Computed values

| compound | symmetry | system | functional | remark | result |
|---|---|---|---|---|---|
| LiAlS2 | R3m, rhombohedral | - | r²SCAN | - | hole eff. mass (directional harmonic avg.) 0.734 mₑ; optical transition energy (median) 7.431 eV |
| FeCoSe | P-3m1 | - | SOGGA | - | D(E) averaged from about 0.2 eV below to about 0.2 eV above E_F 1.056 states/eV per atom; near-E_F spin polarization -27.83 %; largest local spin magnetic moment μ_spin 2.555 μB |
| Fe4PdPtB4 | P4/m | spins ferromagnetic | r²SCAN | doubtful | formation energy from the elements -0.10 eV/atom |
| AuScBrI3 | P1 | - | PET-OMat-S+D3(BJ) (machine-learned potential) | without LO-TO splitting | highest phonon wavenumber at q = 0 (without LO–TO splitting) 310 cm-1 |
| La3Co2NiSn3 | P-62m, hexagonal | - | MACE-MPA-0 (machine-learned potential) | - | incompressibility 73 GPa |
| Mg4Sn3GeAs8 | P1, triclinic | - | MVS | - | calculated smallest direct gap 1.975 eV |
| YIr2GeP | I4mm, tetragonal | - | OFR2 | doubtful: it includes the strain energy of another functional's geometry | formation energy from the elements -0.86 eV/atom |
| BaRh3Ge2 | P6/mmm, hexagonal | - | r²SCAN | - | mass per unit volume 8.941 g/cm³; mean distance to the closest neighbouring atom 2.647 Å; lattice parameter along the a axis 5.886 Å; lattice parameter c 3.660 Å; average Ge-site bond length (6 nearest neighbors) 2.497 Å |
| Zn2NF | I41/amd | - | RPA@r2SCAN | - | formation energy from the elements -0.94 eV/atom |
| YAlO2S | P4mm, tetragonal | - | TASK | - | electron effective mass m* 0.56 mₑ |
| AgSc2AsSe2 | I-4m2, tetragonal | - | MS0 | - | atomic volume 28.1 A^3/atom |
| Na3Mn2BiO6 | C2, monoclinic | +1.5% equibiaxial strain in (001) | DD-r2SCANH | - | magnetic moment per atom 0.00 Bohr magnetons per atom |
| ordered InAs0.875Sb0.125 | R3, rhombohedral | uniaxially strained by +3% along [11-20] | MS-B86bl | - | strain energy 4.661 meV/atom; applied uniaxial stress (σ > 0 for tension) 1.897 GPa |
| TiVN2 | C2/m | +1.5% uniaxial strain along [001] | r²SCAN | - | D(E) averaged from about 0.2 eV below to about 0.2 eV above E_F 0.326 states/eV per atom; strain energy 2.483 meV/atom; applied uniaxial stress (σ > 0 for tension) 6.031 GPa |
| CoPd2 | C2/m, monoclinic | ferromagnetic (010) planes stacked antiferromagnetically | HSE06 | doubtful: it includes the strain energy of another functional's geometry | energy relative to the ferromagnetically initialized state -103.6 meV per Co atom |
| CdAl2SiO6 | R3 | - | r²SCAN | - | mass per unit volume 5.118 g/cm³; mean distance to the closest neighbouring atom 1.851 Å; lattice parameter along the a axis 4.981 Å; lattice parameter c 26.32 Å |
| Sc4GaC2Bi | P-6m2, hexagonal | lattice parameters set to Sc4GaC2Sb values | PBEsol | - | elastic modulus C33 192.6 GPa; elastic modulus C44 55.56 GPa; ν_VRH 0.248; longitudinal wave speed c_L in a polycrystal 5.747 km/s; transverse wave speed c_T in a polycrystalline solid 3.328 km/s; Debye temperature from elastic wave velocities 426.8 K |
| AlBN2 | P-4m2, tetragonal | +3% equibiaxial strain in (110) | HSE06@PBE | - | calculated smallest direct gap 4.494 eV |
| FeCoPd5 | R3m | - | PBEsol | - | atomic volume 13.7 A^3/atom |
| Ni6AgAu | P4/mmm, tetragonal | FM ordering | MN15-L | - | D(E) averaged from about 0.2 eV below to about 0.2 eV above E_F 1.261 states/eV per atom; near-E_F spin polarization -79.08 %; largest local spin magnetic moment μ_spin 0.827 μB |
| TiOsFeAl | F-43m | +3.6% biaxial strain in the (001) plane | PBEsol | - | D(E) averaged from about 0.2 eV below to about 0.2 eV above E_F 0.822 states/eV per atom; mean carrier speed at the Fermi energy 2.512 10⁵ m/s; near-E_F spin polarization -62.08 %; largest local spin magnetic moment μ_spin 0.927 μB; MAE per atom (> 0 for easy axis) -0.247 meV/atom; magnetocrystalline anisotropy energy density (positive for an easy axis) -2.907 MJ/m³ |
| Mg4IrAuIn2 | P-6m2 | - | r²SCAN | - | mass per unit volume 7.427 g/cm³; mean distance to the closest neighbouring atom 2.718 Å; lattice parameter along the a axis 4.643 Å; lattice parameter c 8.576 Å; average Au-site bond length (11 nearest neighbors) 2.953 Å |
| ScRu2BP | Cmcm, orthorhombic | lattice parameters set to YRu2BP values | MACE-MPA-0 (machine-learned potential) | - | incompressibility 145 GPa |
| MnCr5 | Cmmm | - | RPA@r2SCAN | - | formation energy from the elements 0.02 eV/atom |
| TiMoCo10 | R-3, rhombohedral | - | PBEsol | - | magnetic moment per atom 0.84 Bohr magnetons per atom |
| C3H5ClN2S | P21/c, monoclinic | - | r2SCAN+D3(BJ) | - | atomic volume 12.1 A^3/atom |
| WGaCl6 | F-43m, cubic | - | vdW-DF3-opt1 | - | formation energy from the elements -0.99 eV/atom |
| PbCdSn2Te4 | I4/mmm | - | SevenNet-0 (machine-learned potential) | without LO-TO splitting | highest phonon wavenumber at q = 0 (without LO–TO splitting) 97 cm-1 |
| Na2Ba2UO2S4 | P-1 | +3.6% uniaxial strain along [001], other dimensions held | HSE06 | doubtful | electron effective mass m* 3.81 mₑ |
| FeAlSe3 | Cmc21, orthorhombic | - | r²SCAN | - | magnetic moment per atom 0.19 Bohr magnetons per atom |
| Zn2AlO4 | I4/mmm, tetragonal | - | SevenNet-l3i5 (machine-learned potential) | - | lowest optical phonon frequency at Γ (imaginary shown as negative) -198.5 cm-1 |
| CoPtPdSi3 | P4mm, tetragonal | 10 GPa | AM05 | - | D(E) averaged from about 0.2 eV below to about 0.2 eV above E_F 0.480 states/eV per atom |